Simulation summary

| Formula | System | Method | Remark | Share of the assigned vibration in the band [%] |
|---|---|---|---|---|
| hydroxylated α-cristobalite SiO2(101) (single silanols, 4.9 OH/nm²) | band of the skeletal bend at C bonded to O and Ru (mixed with the symmetric Ru-C stretch of C bonded to O and Ru; skeletal bend at Ru bonded to six C and O; the 2nd highest in wavenumber of 3 such; one mode per cell) at the reacting site after the step Ru(chd)(CO)3 → Ru(chd)(CO)2* + CO (chd = 1,3-cyclohexadiene), simulation cell of 1.6 nm² | r2SCAN+rVV10 | the product may have lower forms | 39 |
| bare (0001)-oriented Ru | band of the rock of CH2 bonded to C and two Ru (the 3rd highest in wavenumber of 3 such; one mode per cell) at the reacting site after the step Et* → CH2=CH2* + H* (earlier: Et is adsorbed alone), simulation cell of 1.0 nm² | r2SCAN+rVV10 | the product may have lower forms | 77 |
| hydroxylated monoclinic HfO2(-111), with 2.3 terminal OH and 2.3 bridging OH per nm² | band of the Zn-C stretch of CH2 bonded to C and Zn (one mode per cell) at the reacting site after the step O-H* + ZnEt2 → O-ZnEt* + C2H6, 1.3 nm² cell | r2SCAN+rVV10 | the product may have lower forms | 63 |